Q: What does LDA give for planar-constrained hexagonal h-AlN with 37.5% of the cations replaced by Sc (no applied stress, one SQS realization with cell contents Al30Sc18N48) (remark: not checked against measurements)?
A: The energy relative to the wurtzite phase is 11.7 meV per formula unit.

Q: What does HSE06 on r2SCAN+rVV10 geometries give for rock salt Ga0.75Sc0.25N with Lu on 4.17% of the cation sites (stress-free, one quasi-random Ga34Sc12Lu2N48 cell) (remark: the same calculation in r2SCAN+rVV10 missed its lab check)?
A: The energy relative to the wurtzite phase is 497.7 meV per formula unit.

Task: estimate the HSE06 on r2SCAN+rVV10 geometries result for zinc blende Ga0.75Sc0.25N doped with 4.17% Y on the cation sites (no applied stress, one SQS realization with cell contents Ga34Sc12Y2N48) (remark: not checked against measurements).
Answer: energy relative to the wurtzite phase 68.9 meV per formula unit

Task: estimate the r2SCAN result for layered hexagonal (held flat) AlN with Mg on 25% of the cation sites and Zr on 25% of the cation sites (stress-free, one quasi-random Al24Mg12Zr12N48 cell) (remark: not checked against measurements).
Answer: energy relative to the wurtzite phase 51.9 meV per formula unit

Q: What does r2SCAN+rVV10 give for zinc blende Ga0.75Sc0.25N doped with 8.33% La on the cation sites (no applied stress, one SQS realization with cell contents Ga32Sc12La4N48) (remark: not checked against measurements)?
A: The energy relative to the wurtzite phase is 60.8 meV per formula unit.

Task: estimate the LDA result for Zn+Ta co-substituted AlN in the zinc blende structure (cation site fractions: Zn 8.33%, Ta 4.17%) (no applied stress, one SQS realization with cell contents Al42Zn4Ta2N48) (remark: not checked against measurements).
Answer: energy relative to the wurtzite phase 77.1 meV per formula unit

Q: What does LDA give for Zn+Hf co-substituted AlN in the zinc blende structure (cation site fractions: Zn 4.17%, Hf 4.17%) (no applied stress, one SQS realization with cell contents Al44Zn2Hf2N48) (remark: not checked against measurements)?
A: The energy relative to the wurtzite phase is 55.8 meV per formula unit.

Q: What does r2SCAN+rVV10 give for rock salt-type GaN:Dy (33.3% of cations) (no applied stress, one SQS realization with cell contents Ga32Dy16N48) (remark: this method missed its lab check)?
A: The energy relative to the wurtzite phase is 429.4 meV per formula unit.

Q: What does LDA give for rock salt-type AlN:Er (25% of cations) (no applied stress, one SQS realization with cell contents Al36Er12N48) (remark: the same calculation in r2SCAN+rVV10 missed its lab check)?
A: The energy relative to the wurtzite phase is 242.5 meV per formula unit.

Q: What does r2SCAN+rVV10 give for rock salt AlN with Yb on 33.3% of the cation sites (stress-free, one quasi-random Al32Yb16N48 cell) (remark: this method missed its lab check)?
A: The energy relative to the wurtzite phase is 260.7 meV per formula unit.

Q: What does PBEsol give for zinc blende Al0.75Sc0.25N doped with 8.33% B on the cation sites (no applied stress, one SQS realization with cell contents Al32Sc12B4N48) (remark: not checked against measurements)?
A: The energy relative to the wurtzite phase is 86.2 meV per formula unit.

Q: What does HSE06 on r2SCAN+rVV10 geometries give for cubic rocksalt (B1) AlN with zinc and vanadium substituting 33.3% and 16.7% of the cations, respectively (no applied stress, one SQS realization with cell contents Al24Zn16V8N48) (remark: the same calculation in r2SCAN+rVV10 missed its lab check)?
A: The energy relative to the wurtzite phase is 351.6 meV per formula unit.

Task: estimate the LDA result for planar-constrained hexagonal h-Al0.83Sc0.17N with 4.17% of the cations replaced by In (no applied stress, one SQS realization with cell contents Al38Sc8In2N48) (remark: not checked against measurements).
Answer: energy relative to the wurtzite phase 132.5 meV per formula unit

Task: estimate the r2SCAN result for rock salt-type ZnO:Ca (8.33% of cations) (no applied stress, one SQS realization with cell contents Zn44Ca4O48) (remark: the same calculation in r2SCAN+rVV10 missed its lab check).
Answer: energy relative to the wurtzite phase 164.1 meV per formula unit

Q: What does HSE06 on r2SCAN+rVV10 geometries give for AlN with dual cation substitution by Ca (16.7%) and Zr (16.7%) in the layered-hexagonal (h-BN-type) phase, layers held planar (no applied stress, one SQS realization with cell contents Al32Ca8Zr8N48) (remark: not checked against measurements)?
A: The energy relative to the wurtzite phase is 160.9 meV per formula unit.

Task: estimate the HSE06 on r2SCAN+rVV10 geometries result for rock salt-type Al0.67Sc0.33N:B (8.33% of cations) (no applied stress, one SQS realization with cell contents Al28Sc16B4N48) (remark: the same calculation in r2SCAN+rVV10 missed its lab check).
Answer: energy relative to the wurtzite phase 171.3 meV per formula unit